According to r²SCAN, MgCa3O4 (space group Pmmm) has an atomic volume of 12.8 A^3/atom.
At the vdW-DF-C09 level, Mg5S2Se2Te (space group R3m) shows a conduction-band effective mass of 0.21 m_0.
At the optB88-vdW level, Rb2SnGeSbBi (space group Cm) (remark: doubtful: it includes the strain energy of another functional's geometry) shows a formation energy referenced to the P3m1 phases of Rb2Sn2SbBi and Rb2Ge2SbBi of 6.572 meV atom⁻¹.
According to GW (G0W0@HSE06), Na2ZnCl4 (sodium zinc chloride) (space group Cmmm) has a theoretical minimum vertical band gap of 7.373 eV.
In the lab, unstrained BP (cubic, F-43m) shows a static permittivity of 11 (298 K). At the r²SCAN+D3(BJ) level, wurtzite BP (space group P63mc) (-3.6% uniaxial strain along [0001]) shows a low-frequency dielectric constant of 8.8.
According to r²SCANh, Ge3SiO8 (space group Cmmm) has a theoretical minimum vertical band gap of 4.103 eV.
According to optPBE-vdW, Sn2TiTe6 (tin titanium telluride) (space group C2/m) has an atomic volume of 31.9 A^3/atom.
At the TASK level, Ag2GaBSSe3 (space group P1) (+2% biaxial strain in the (001) plane) shows a theoretical minimum vertical band gap of 2.264 eV.
According to mBEEF, MgAg2SnS4 (magnesium silver tin sulfide) (space group P-42m) has an atomic volume of 24.2 A^3/atom.
At the r²SCAN level, intermetallic Ni4Ag (space group R-3m) shows a N(E) within ~0.2 eV of E_F of 1.109 states/eV per atom, a degree of spin polarisation around E_F of -73.51 %, a G_H of 72.59 GPa, a Young's modulus (Voigt–Reuss–Hill average) of 191.8 GPa, a second-order elastic constant C11 of 315.0 GPa and a second-order elastic constant C12 of 137.7 GPa.
According to revTPSS, ScTaO4 (scandium tantalum oxide) (space group Cmmm) has an atomic volume of 12.1 A^3/atom.
At the GGA-PBEsol level, ordered Ta0.5Nb0.5Pd2 (space group C2/m) shows an atomic volume of 15.3 A^3/atom.
In experiments on SrAl4O7 (C2/c), the optical gap is 5.11 eV (powder, doped with 15% Dy3+, combustion synthesis, UV absorption). According to HSE, SrAl4O7 (strontium aluminum oxide) (space group C2/c) (+1% uniaxial strain along [010]) has a theoretical minimum vertical band gap of 5.477 eV.
According to GFN1-xTB (tight binding), InAl4NAs4 (space group R3m) has a lowest Γ-point phonon frequency excluding acoustic modes (imaginary reported as negative) of -26.83 1/cm.
At the rev-vdW-DF2 level, ordered Zr3In0.5Al0.5 (space group Pm-3) shows a formation energy from the elements of -0.25 eV per atom.
According to PET-OMat-S (machine-learned potential), InGa3TlSb5 (indium gallium thallium antimonide) (space group R3m) has a lowest Γ-point phonon frequency excluding acoustic modes (imaginary reported as negative) of 21.01 1/cm.
According to GW (G0W0@r²SCAN), Si2CN4 (space group Aea2) (+2.25% shear strain between [001] and [100]) has a theoretical energy band gap of 6.85 eV.
At the GGA-PBEsol level, KNaYScS4 (space group P2/m) shows a formation energy from the elements of -1.83 eV per atom.
According to r²SCAN, B3PAsSb (space group Cm) (+0.8% uniaxial strain along [100]) has an atomic volume of 14.4 A^3/atom.
According to PET-OMat-S+D3(BJ) (machine-learned potential), CdHgZn2Se4 (cadmium mercury zinc selenide) (space group P-42m) has an atomic volume of 25.7 A^3/atom.
According to r²SCAN, YAlO3 (yttrium aluminum oxide) (space group P21/m) has a theoretical minimum vertical band gap of 5.131 eV.
At the GGA-PBEsol level, intermetallic Pt8NiPd (space group P4/m) (+0.8% biaxial strain in the (001) plane) shows a lowest Γ-point phonon frequency excluding acoustic modes (imaginary reported as negative) of 81.05 1/cm.
According to HSE03, CaCuPN (space group P4/nmm) has a lowest Γ-point phonon frequency excluding acoustic modes (imaginary reported as negative) of 130.6 1/cm.
According to GGA-PBEsol, intermetallic VWIr2 (space group Cmmm) has a bulk modulus B of 332 GPa.